DFT results

According to ωB97M-V/C-PCM//B3LYP-D4, silicon–carbon bond rupture by F⁻ together with NH4⁺ in water for the Si(OSiH3)2(OH)–CH3 cluster representing a low-k organosilicate (extra explicit H2O: 3, etchant: 1 mol/L, preassociated, pathway: direct, no adduct) (remark: this method missed its lab check) has a Gibbs energy barrier at 25 °C (largest rise from the reactants or any minimum reached first) of 181.5 kJ/mol and a log10 of the Eyring rate per bond in s⁻¹ (25 °C, 1 mol/L of preassociated etchant) of -19.0.
According to r2SCAN-D4/SMD//B3LYP-D4, the reaction of the HfO2 model cluster Hf(OH)3-OHf(OH)3 with two molecules of HF in water that breaks the Hf–O bond (3 additional explicit water molecules, 1 M pre-associated etchant, alternative to the lowest pathway found, incoming group binds to the metal first) (remark: this method missed its lab check; the metal has fewer neighbors than in many solids, so may react far more easily than its film; the metal may hold too few waters; ωB97M-V's barriers on metals are below measured ones; forms with a further bridge, which can be much lower, were left out) has a Gibbs energy barrier at 25 °C (largest rise from the reactants or any minimum reached first) of 53.5 kJ/mol.
According to ωB97M-V/SMD//B3LYP-D4, Ge–O bond cleavage in Ge(SiH3)3-OH (a cluster model of SiGe) by HF2⁻ in aqueous solution (1 M etchant, 3 more waters treated explicitly, associative channel) (remark: this method missed its lab check) has a Gibbs energy barrier at 25 °C (largest rise from the reactants or any minimum reached first) of 46.2 kJ/mol, a log10 of the Eyring rate per bond in s⁻¹ (25 °C, 1 mol/L of etchant) of 4.7 and a log10 of the second-order Eyring rate constant per bond in L mol⁻¹ s⁻¹ (25 °C, dilute limit) of 4.7.
According to PBE0-D3(BJ)/SMD//B3LYP-D4, the aqueous cleavage of the Si-H bond of Si(GeH3)3-H (a cluster model of SiGe) by F⁻ with NH4⁺ (3 further explicit waters, etchant at 1 mol/L, its parts already together, associative path) (remark: this method missed its lab check) has a Gibbs energy barrier at 25 °C (largest rise from the reactants or any minimum reached first) of 101.6 kJ/mol and a log10 of the Eyring rate per bond in s⁻¹ (25 °C, 1 mol/L of preassociated etchant) of -5.0.
According to ωB97M-V/C-PCM//B3LYP-D4, the oxidation of the Ge–Si bond in SiGe (modeled by the cluster Ge(SiH3)(OH)2-SiH3) by H2O2 combined with HCl in aqueous solution (3 further explicit waters, etchant at 1 mol/L, its parts already together, a second alternative to the lowest path found, multistep oxidation) (remark: this method missed its lab check; ωB97M-V's barriers for Ge and SiGe are far above those from measured etch rates) has a Gibbs energy barrier at 25 °C (largest rise from the reactants or any minimum reached first) of 93.4 kJ/mol.
At the r2SCAN-D4/SMD//B3LYP-D4 level, Si–N bond cleavage by F⁻ in the silicon nitride cluster model Si(NH2)2(OH)-NHSiH3 in aqueous solution (associative path, 1 extra explicit water, 1 M etchant) (remark: this method missed its lab check; with so few waters the barrier may be far off; ωB97M-V's Si-N barriers are far below those from measured etch rates) shows a Gibbs energy barrier at 25 °C (largest rise from the reactants or any minimum reached first) of 46.5 kJ/mol and a log10 of the Eyring rate per bond in s⁻¹ (25 °C, 1 mol/L of etchant) of 4.7.
At the r2SCAN-D4/SMD//B3LYP-D4 level, the aqueous oxidation of the Si-Si bond of SiF2-Si on an edge of a ten-atom cage cut from silicon and capped with H, as on a (100) face (a cluster model of silicon) by H2O2 with HF (3 further explicit waters, etchant at 1 mol/L, its parts already together, multistep oxidation) (remark: this method missed its lab check) shows a Gibbs energy barrier at 25 °C (largest rise from the reactants or any minimum reached first) of 33.5 kJ/mol and a log10 of the Eyring rate per bond in s⁻¹ (25 °C, 1 mol/L of preassociated etchant) of 6.9.
At the ωB97M-V/SMD//B3LYP-D4 level, Si–Si acid hydrolysis of SiH(SiH3)F-SiH3 (silicon cluster model, aqueous, with H3O⁺) (1 M etchant, 3 more waters treated explicitly, direct channel with no intermediate adduct, distinct from the lowest-lying path found) (remark: this method missed its lab check; probably too high, as the hydronium must stay beside the bond) shows a Gibbs energy barrier at 25 °C (largest rise from the reactants or any minimum reached first) of 161.8 kJ/mol.